First-principles data

Task: estimate the GLLB-SC result for rhombohedral ordered Ge1.5Si1.5N4 (space group R3, rhombohedral) (+0.75% isotropic strain within the (0001) plane).
Answer: calculated bandgap 4.27 eV